Simulation summary

We ran HSE06 on wurtz-stannite Ag2CdGeS4 and found that its E_form of the lowest-energy stoichiometric antisite pair is 0.23 eV.